the product complex of the gas-phase ligand exchange Ir(EtCp)(chd) + Al(CH3)3 → Ir(CH3)(chd) + Al(EtCp)(CH3)2 (singlet; chd: 1,3-cyclohexadiene) was studied in ωB97X-D3(BJ), where its d(Ir–C) for the bond broken by the reaction equals 2.29 Å, its MBO of the Ir–C bond that breaks in the reaction equals 0.89, its d(Al–C) for the bond broken by the reaction equals 2.79 Å, its MBO of the Al–C bond that breaks in the reaction equals 0.11, its r(Ir–C) for the bond made in the reaction equals 2.08 Å and its Mayer bond order for the iridium–carbon bond established in the course of the reaction equals 0.97.
the reactant complex of the gas-phase ligand exchange Ir(EtCp)(chd) + AlH3 → IrH(chd) + AlH2(EtCp) (singlet; chd: 1,3-cyclohexadiene) was studied in ωB97X-D3(BJ), where its d(Ir–C) for the bond broken by the reaction equals 2.21 Å, its MBO of the Ir–C bond that breaks in the reaction equals 2.06, its d(Al–H) for the bond broken by the reaction equals 1.60 Å, its MBO of the Al–H bond that breaks in the reaction equals 0.94, its r(Ir–H) for the bond made in the reaction equals 3.46 Å and its Mayer bond order for the iridium–hydrogen bond established in the course of the reaction equals 0.00.
Within ωB97X-D3(BJ), gaseous IrMeCl3 (name: trichloro(methyl)iridium) is found to have a distance between the iridium and carbon atoms of 2.009 Å, a shortest distance from the central iridium atom to a ligand chlorine atom of 2.182 Å, a longest center-to-ligand Ir–Cl distance of 2.230 Å, a narrowest C–Ir–Cl angle of 96 degrees, a largest C–Ir–Cl bond angle of 101 degrees and a smallest ∠(Cl–Ir–Cl) of 103 degrees.
Within ωB97X-D3(BJ), the transition state of the gas-phase ligand exchange Ir(C2H4)2Cp + AlCl3 → Ir(C2H4)2Cl + AlCpCl2 (singlet channel, step 1 out of 2) is found to have a d(Ir–C) for the bond broken by the reaction of 2.16 Å, a MBO of the Ir–C bond that breaks in the reaction of 1.99, a d(Al–Cl) for the bond broken by the reaction of 2.16 Å, a MBO of the Al–Cl bond that breaks in the reaction of 0.94, a r(Ir–Cl) for the bond made in the reaction of 2.91 Å and a Mayer bond order for the iridium–chlorine bond established in the course of the reaction of 0.21.
gaseous Ir(CNMe) (name: (methyl isocyanide)iridium) was studied in ωB97X-D3(BJ), where its Ir(center)–C(ligand) distance equals 1.805 Å.
Within ωB97X-D3(BJ), the reactant complex of the gas-phase ligand exchange Ir(MeCp)(chd) + AlCl3 → Ir(chd)Cl + Al(MeCp)Cl2 (singlet; chd: 1,3-cyclohexadiene) is found to have a d(Ir–C) for the bond broken by the reaction of 2.20 Å, a MBO of the Ir–C bond that breaks in the reaction of 1.92, a d(Al–Cl) for the bond broken by the reaction of 2.11 Å, a MBO of the Al–Cl bond that breaks in the reaction of 1.15, a r(Ir–Cl) for the bond made in the reaction of 5.08 Å and a Mayer bond order for the iridium–chlorine bond established in the course of the reaction of 0.00.
Within ωB97X-D3(BJ), the gas-phase protolysis Ir(MeCp)(chd) + HCl → Ir(chd)Cl + MeCpH (MeCpH: 1-methylcyclopentadiene, chd: 1,3-cyclohexadiene) is found to have a length of the reacting Ir–C bond in the first reactant of 2.18 Å, a Mayer bond order of the reacting Ir-C bond in the first reactant of 2.12, a Hirshfeld charge q_Ir in reactant 1 of 0.15 e, a d(H–Cl) of the reacting bond in the second reactant of 1.28 Å and a MBO(H–Cl) for the reacting bond in the second reactant of 0.99.
the Ir(CH2CHCH2)(CO)3 + HI → IrI(CO)3 + CH3CHCH2 protolysis transition state in the gas phase (via the spin-singlet route) was studied in ωB97X-D3(BJ), where its distance between the Ir and C atoms of the bond being broken equals 2.20 Å, its Mayer bond order of the breaking Ir–C bond equals 0.75, its distance between the H and I atoms of the bond being broken equals 1.71 Å, its Mayer bond order of the breaking H–I bond equals 0.73, its d(Ir–I) of the forming bond equals 2.79 Å and its MBO of the forming Ir–I bond equals 0.35.
Within ωB97X-D3(BJ), an intermediate in the gas-phase reaction Ir(CH2CHCH2)(CO)3 + Si2H6 → Ir(SiH3)(CO)3 + SiH3CH2CHCH2 (multiplicity 1, with Ir–C (breaking) and Ir–Si (forming) as its only reacting bonds) is found to have a d(Ir–C) for the bond broken by the reaction of 2.18 Å, a MBO of the Ir–C bond that breaks in the reaction of 0.79, an interatomic distance for the Si–Si bond that undergoes cleavage of 3.10 Å, a Si–Si Mayer bond order (breaking bond) of 0.18, a r(Ir–Si) for the bond made in the reaction of 2.42 Å and a Mayer bond order for the iridium–silicon bond established in the course of the reaction of 0.70.
the product complex of the gas-phase protolysis Ir(EtCp)(chd) + CH3OH → Ir(CH3O)(chd) + EtCpH (singlet; EtCpH: 1-ethylcyclopentadiene, chd: 1,3-cyclohexadiene) was studied in ωB97X-D3(BJ), where its d(Ir–C) for the bond broken by the reaction equals 2.21 Å, its MBO of the Ir–C bond that breaks in the reaction equals 1.11, its d(H–O) for the bond broken by the reaction equals 4.60 Å, its MBO of the H–O bond that breaks in the reaction equals 0.00, its r(Ir–O) for the bond made in the reaction equals 1.94 Å and its Mayer bond order for the iridium–oxygen bond established in the course of the reaction equals 0.79.
the gas-phase ligand exchange Ir(C2H4)2Cp + Al(CH3)3 → Ir(C2H4)2(CH3) + Al(CH3)2Cp was studied in ωB97X-D3(BJ), where its length of the newly formed Ir–C bond in the first product equals 1.99 Å, its first-product Mayer bond order for the newly created Ir–C bond equals 1.10, its net atomic charge of Ir in the first product by Hirshfeld partitioning equals 0.24 e, its new Al–C bond length in the second product equals 2.26 Å, its BO_Mayer(Al–C) of the new bond in product 2 equals 1.88 and its Hirshfeld charge of the aluminum atom in the second product equals 0.50 e.
the metathesis reaction IrCl(CO)3 + Al(CH3)3 → Ir(CH3)(CO)3 + Al(CH3)2Cl in the gas phase was studied in ωB97X-D3(BJ), where its length of the newly formed Ir–C bond in the first product equals 2.14 Å, its first-product Mayer bond order for the newly created Ir–C bond equals 0.82, its net atomic charge of Ir in the first product by Hirshfeld partitioning equals -0.03 e, its new Al–Cl bond length in the second product equals 2.11 Å, its BO_Mayer(Al–Cl) of the new bond in product 2 equals 1.14 and its Hirshfeld charge of the aluminum atom in the second product equals 0.58 e.
gaseous IrMeCl (name: chloro(methyl)iridium) was studied in ωB97X-D3(BJ) (remark: a ground state's spin is unsure), where its distance between the iridium and carbon atoms equals 1.945 Å, its distance between the iridium and chlorine atoms equals 2.196 Å and its C–Ir–Cl angle equals 126 degrees.
Within ωB97X-D3(BJ), gaseous IrMe3 (name: trimethyliridium) is found to have an Ir(center)–C(ligand) distance of 1.982 Å, a smallest ∠(C–Ir–C) of 105 degrees and a widest angle at iridium between two Ir–C bonds of 106 degrees.
the gas-phase protolysis Ir(EtCp)(cod) + CH3OH → Ir(CH3O)(cod) + EtCpH (EtCpH: 1-ethylcyclopentadiene, cod: 1,5-cyclooctadiene) was studied in ωB97X-D3(BJ), where its length of the reacting Ir–C bond in the first reactant equals 2.21 Å, its Mayer bond order of the reacting Ir-C bond in the first reactant equals 1.95, its Hirshfeld charge q_Ir in reactant 1 equals 0.19 e, its d(H–O) of the reacting bond in the second reactant equals 0.96 Å and its MBO(H–O) for the reacting bond in the second reactant equals 0.98.
Within ωB97X-D3(BJ), the metathesis reaction IrF6 + Al(C2H5)3 → Ir(C2H5)F5 + Al(C2H5)2F in the gas phase is found to have a length of the newly formed Ir–C bond in the first product of 2.08 Å, a first-product Mayer bond order for the newly created Ir–C bond of 0.93, a net atomic charge of Ir in the first product by Hirshfeld partitioning of 0.78 e, a new Al–F bond length in the second product of 1.67 Å, a BO_Mayer(Al–F) of the new bond in product 2 of 1.06 and a Hirshfeld charge of the aluminum atom in the second product of 0.63 e.
Within ωB97X-D3(BJ), gaseous IrMeF3 (name: trifluoro(methyl)iridium) (remark: a ground state's spin is unsure) is found to have a distance between the iridium and carbon atoms of 2.032 Å, a shortest distance from the central iridium atom to a ligand fluorine atom of 1.844 Å, a longest center-to-ligand Ir–F distance of 1.910 Å, a narrowest C–Ir–F angle of 89 degrees, a largest C–Ir–F bond angle of 153 degrees and a smallest ∠(F–Ir–F) of 92 degrees.
gaseous IrMeCl2⁻ (doublet, anion of: dichloro(methyl)iridium) was studied in ωB97X-D3(BJ), where its distance between the iridium and carbon atoms equals 2.009 Å, its Ir(center)–Cl(ligand) distance equals 2.286 Å, its narrowest C–Ir–Cl angle equals 93 degrees, its largest C–Ir–Cl bond angle equals 94 degrees and its ∠Cl–Ir–Cl equals 173 degrees.
Within ωB97X-D3(BJ), the reactant complex of the gas-phase protolysis IrCp(CO)2 + HCOOH → Ir(HCOO)(CO)2 + CpH (singlet state) is found to have a d(Ir–C) for the bond broken by the reaction of 2.24 Å, a MBO of the Ir–C bond that breaks in the reaction of 1.83, a d(H–O) for the bond broken by the reaction of 0.99 Å, a MBO of the H–O bond that breaks in the reaction of 0.87, a r(Ir–O) for the bond made in the reaction of 3.46 Å and a Mayer bond order for the iridium–oxygen bond established in the course of the reaction of 0.00.
the gas-phase protolysis Ir(EtCp)(cod) + HI → Ir(cod)I + EtCpH (EtCpH: 1-ethylcyclopentadiene, cod: 1,5-cyclooctadiene) was studied in ωB97X-D3(BJ), where its length of the reacting Ir–C bond in the first reactant equals 2.21 Å, its Mayer bond order of the reacting Ir-C bond in the first reactant equals 1.95, its Hirshfeld charge q_Ir in reactant 1 equals 0.19 e, its d(H–I) of the reacting bond in the second reactant equals 1.61 Å and its MBO(H–I) for the reacting bond in the second reactant equals 0.99.
the gas-phase protolysis Ir(EtCp)(chd) + HI → Ir(chd)I + EtCpH (EtCpH: 1-ethylcyclopentadiene, chd: 1,3-cyclohexadiene) was studied in ωB97X-D3(BJ), where its length of the reacting Ir–C bond in the first reactant equals 2.19 Å, its Mayer bond order of the reacting Ir-C bond in the first reactant equals 2.12, its Hirshfeld charge q_Ir in reactant 1 equals 0.15 e, its d(H–I) of the reacting bond in the second reactant equals 1.61 Å and its MBO(H–I) for the reacting bond in the second reactant equals 0.99.
the transition state of the gas-phase silylation Ir(EtCp)(cod) + SiH4 → Ir(SiH3)(cod) + EtCpH (singlet path, step 1 of 2; EtCpH: 1-ethylcyclopentadiene, cod: 1,5-cyclooctadiene) was studied in ωB97X-D3(BJ), where its d(Ir–C) for the bond broken by the reaction equals 2.17 Å, its MBO of the Ir–C bond that breaks in the reaction equals 1.60, its d(H–Si) for the bond broken by the reaction equals 1.50 Å, its MBO of the H–Si bond that breaks in the reaction equals 0.82, its r(Ir–Si) for the bond made in the reaction equals 2.97 Å and its Mayer bond order for the iridium–silicon bond established in the course of the reaction equals 0.19.
the reactant complex of the gas-phase ligand exchange Ir(C2H4)2Cp + Al(CH3)3 → Ir(C2H4)2(CH3) + Al(CH3)2Cp (singlet state) was studied in ωB97X-D3(BJ), where its d(Ir–C) for the bond broken by the reaction equals 2.21 Å, its MBO of the Ir–C bond that breaks in the reaction equals 2.09, its d(Al–C) for the bond broken by the reaction equals 1.99 Å, its MBO of the Al–C bond that breaks in the reaction equals 1.04, its r(Ir–C) for the bond made in the reaction equals 3.78 Å and its Mayer bond order for the iridium–carbon bond established in the course of the reaction equals 0.00.
the gas-phase ligand exchange Ir(CH2CHCHCH2)Cp + AlH3 → IrH(CH2CHCHCH2) + AlH2Cp was studied in ωB97X-D3(BJ), where its length of the reacting Ir–C bond in the first reactant equals 2.19 Å, its Mayer bond order of the reacting Ir-C bond in the first reactant equals 2.16, its Hirshfeld charge q_Ir in reactant 1 equals 0.15 e, its d(Al–H) of the reacting bond in the second reactant equals 1.59 Å, its MBO(Al–H) for the reacting bond in the second reactant equals 0.95 and its Hirshfeld partial charge on the Al atom of the second reactant equals 0.49 e.